first transition state in the aqueous cleavage of the Si-N bond of Si(NHSiH3)2(NH2)-NHSiH3 (a cluster model of silicon nitride) by HO2⁻ (keeping its O-O bond), 3 further explicit waters, etchant at 1 mol/L, associative path; at this point: Si-O forms by ωB97M-V/SMD//B3LYP-D4 => Wiberg bond order between the central Si and the leaving N 0.77, IAO charge on the central Si atom 1.71 e, IAO charge on the leaving N -1.17 e, Wiberg bond order of the Si–O bond being formed 0.16
the second transition state in the aqueous cleavage of the Si-N bond of Si(OH)3-NHSiH3 (a cluster model of silicon nitride) by HF2⁻, no further explicit waters, etchant at 1 mol/L, associative path; at this point: H transfer by ωB97M-V/SMD//B3LYP-D4 => Wiberg bond order between the central Si and the leaving N 0.54, IAO charge on the central Si atom 1.89 e, IAO charge on the leaving N -1.04 e
second transition state in the aqueous cleavage of the Si-N bond of Si(NH2)(OH)2-NHSiH3 (a cluster model of silicon nitride) by HO2⁻ (keeping its O-O bond), 3 further explicit waters, etchant at 1 mol/L, associative path; at this point: H transfer by ωB97M-V/SMD//B3LYP-D4 => Wiberg bond order between the central Si and the leaving N 0.48, IAO charge on the central Si atom 1.77 e, IAO charge on the leaving N -1.07 e